First-principles data

Task: estimate the ωB97M-V//ωB97X-D3(BJ) result for OH⁻ loss from MgI(OH)⁻ to form MgI in the gas phase (remark: not checked against measurements).
Answer: dissociation energy at 0 K 3.65 eV

Task: estimate the ωB97M-V//ωB97X-D3(BJ) result for the gas-phase dissociation ScI2(OH)⁻ → ScI2⁻ + OH (remark: not checked against measurements; unsure, as CCSD(T) disagrees; spin-contaminated).
Answer: dissociation energy at 0 K 5.26 eV